the NbO/Ge(111) contact was studied in r2SCAN, where its interface energy equals 0.24 J/m².
P-4m2 InGaAs2(001) [zincblende (100)] on F-43m GaAs(100), fit 2 was studied in r2SCAN+rVV10 with dielectric-dependent hybrid r2SCAN band edges (remark: not checked against measurements), where its valence offset (film less substrate) equals 0.11 eV and its conduction offset (film less substrate) equals -0.65 eV.